First-principles data

Q: What does optB88-vdW//r2SCAN+rVV10 give for an inhibitor layer of (dimethylamino)trimethylsilane (bound by SiMe3(NMe2) → SiC3H9* + C2H6N*) on clean, unfunctionalized surface of amorphous HfO2 (1.19 nm² cell) (remark: r2SCAN+rVV10 missed its lab check on layers' densities and losses; one more molecule would fit; one patch of a glass that a learned potential made; sensitive to the site)?
A: The θ_sat, until sites run out or further molecules gain over 0.8 eV less than the first is 1.7 molecules per nm².

Q: What does r2SCAN on r2SCAN+rVV10 geometries give for a surface Mo atom (bonded to O and 10 Mo, and to 2 Si of the adsorbate; 1.0 Å below the adsorbate-free surface's top heavy atom) beside intact adsorbed Si2H6 on Mo(110), with half a layer of O in threefold hollows (2×1) (coverage 0.89 per nm²) (remark: partly dissociated, with a bond stretched by over 18%)?
A: The Q_Bader of Mo (ground state) is 0.43 e and the final-state Bader charge of Mo, including the core-hole charge is -0.08 e.

Task: estimate the harmonic transition-state theory on optB88-vdW//rev-vdW-DF2 result for C–H bond scission in C5H6* to give C5H5* and H* on Ir(211) (remark: the same calculation in rev-vdW-DF2 missed its lab check on barriers).
Answer: base-10 logarithm of the forward reaction rate constant in s⁻¹ at 200 °C 5.3, base-10 logarithm of the forward reaction rate constant in s⁻¹ at 300 °C 6.6, base-10 logarithm of the forward reaction rate constant in s⁻¹ at 400 °C 7.6, common logarithm of the rate constant of the back reaction in s⁻¹ per site, at 300 °C and unit coverages 3.7 and reactive sticking coefficient at 300 °C (log10) 0.0

Q: What does PBEsol on HSE06 geometries give for an oxygen divacancy (V(O)–V(O)) in α-Al2O3 (charge -1, spin 1/2, about Ci symmetry, nucleus: O with 4 Al at 1.84 to 1.99 Å, 3.97 Å from the atom with the most spin, mean of 2 alike)?
A: The Fermi contact hyperfine coupling a_iso of ¹⁷O is -46.2 MHz, the ¹⁷O anisotropic hfi parameter (A∥ − a)/2 is -2.64 MHz, the ¹⁷O quadrupole coupling constant is 2.36 MHz and the atomic spin population (Voronoi partitioning) is 0.023 electrons.